First-principles data

[GFN1-xTB (tight binding)] cubic WIr₇ (Fm3̄m): Hill shear modulus = 127.7 GPa, Hill-averaged Young's modulus = 321.4 GPa, C11 = 373.4 GPa, C12 = 145.3 GPa, C44 = 137.8 GPa, Poisson's ratio (Hill) = 0.258
[PBEsol] HfAlGe (Cmcm): D(E) averaged from about 0.2 eV below to about 0.2 eV above E_F = 0.432 states/eV per atom
[PET-OMat-S+D3(BJ) (machine-learned potential)] orthorhombic RbKS (Pnma): cell volume per atom = 31.7 Å³ per atom
[MS-PBEl] Mn2RuGa3 (P4/mmm) (remark: doubtful: it includes the strain energy of another functional's geometry): enthalpy of formation = -0.23 eV atom⁻¹
[WC] orthorhombic Ta₂Ag (Fmmm): D(E) averaged from about 0.2 eV below to about 0.2 eV above E_F = 0.671 states/eV per atom, average band velocity magnitude at E_F = 4.575 10⁵ m/s
[PBEsol] tetragonal MoPt₄Ni₃ (I4/mmm), at 1.5 GPa: D(E) averaged from about 0.2 eV below to about 0.2 eV above E_F = 1.341 states/eV per atom
[r2SCAN] monoclinic Mn₂TiS₄ (Cm): total magnetic moment per atom = 1.42 μ_B/atom
[r²SCAN+SOC] orthorhombic Ru₃Si₂B₂ (Cmmm): cell volume per atom = 10.9 Å³ per atom